Computed values

gaseous Rh(Me-amd)(cod)⁻, doublet, anion of: (1,5-cyclooctadiene)(N,N'-dimethylacetamidinato)rhodium by ωB97X-D3(BJ) (remark: the ion is at best metastable) -> length of the shortest bond between central Rh and ligand N 2.247 Å, longest Rh–N distance from the central atom to a ligand 2.254 Å, length of the shortest bond between central Rh and ligand C 2.060 Å, longest Rh–C distance from the central atom to a ligand 2.133 Å, N–Rh–N interatomic angle 59 degrees, smallest N-Rh-cod angle 150 degrees
gaseous Rh(Me-amd)⁺, doublet, cation of: (N,N'-dimethylacetamidinato)rhodium by ωB97X-D3(BJ) -> length of the shortest bond between central Rh and ligand N 1.929 Å, longest Rh–N distance from the central atom to a ligand 1.952 Å, N–Rh–N interatomic angle 66 degrees